First-principles data

* Nb(110) at a terrace loading of 3.3 F/nm², etch step *NbF + *F → NbF2(g) (the Nb is an adatom, and takes F from the terrace), 1.23 nm² supercell: r2SCAN+rVV10 niobium-fluorine distance in the transition-state geometry, for the bond that forms 2.60 Å, ω<sub>imag</sub> at the TS, lower bound on its absolute value 122 cm⁻¹